r2SCAN run on ThTaN3 (space group Imma) finished: E_f = -1.7 eV/atom
HSE06 run on Co2 H6 Li1 Mg1 (space group #123) finished: calculated energy gap = 0.0 eV
DFT (r²SCAN) run on Cr1 F6 Pd1 Rb1 (space group #216), start: r²SCAN finished: r²SCAN bandgap before the G₀W₀ correction = 1.28 eV
r2SCAN run on n = 2 Ruddlesden–Popper Sr3Ti2O7 finished: crystal density = 5.04 g/cm3, ΔE vs. competing phases = -2 meV/atom, atomisation energy per atom = 6.28 eV/atom
r2SCAN run on Ge3 La1 Y1 (space group #67) finished: crystal density = 6.10 g/cm3, ΔE vs. competing phases = 33 meV/atom, atomisation energy per atom = 4.77 eV/atom, Fermi-level density of states = 0.30 per eV per atom
HSEsol run on Bi1 Na1 Te2 (space group #140) finished: E_f = -0.4 eV/atom
r2SCAN run on Gd1 Pt3 (space group #221) finished: total magnetic moment per atom = 0.0 μB per atom
r2SCAN run on Ba2 O7 Pb2 Sr1 (space group #29) finished: crystal density = 7.45 g/cm3, ΔE vs. competing phases = 11 meV/atom, atomisation energy per atom = 4.71 eV/atom